Within r2SCAN+rVV10, the reaction OMe* + aniline → NHPh* + MeOH on alpha-cristobalite SiO2(101) with 4.9 surface OCH3 sites/nm² (1.63 nm² surface unit cell) is found to have a Bader charge on the reacting Si atom in the transition state of 3.32 e, a Bader charge on the reacting O atom in the transition state of -1.27 e, a Bader charge on the reacting N atom in the transition state of -1.47 e and a Bader charge on the reacting H atom in the transition state of 0.55 e. Within r2SCAN+rVV10, the reaction WF6 → WF5* + F* at a full inhibitor layer of acetic acid (bound by AcOH + NH2* → C2H3O2* + NH3; 4.3 per nm²), less one molecule per cell, on a-Si3N4 with an areal density of 4.3 per nm² for NH2 and 4.3 per nm² for NH (1.16 nm² surface unit cell) (remark: one patch of a glass that a learned potential made; the slab has a lower form) is found to have a Bader charge on the reacting Si atom in the transition state of 3.21 e, a Bader charge on the reacting N atom in the transition state of -1.68 e, a Bader charge on the reacting W atom in the transition state of 3.36 e and a Bader charge on the reacting F atom in the transition state of -0.81 e.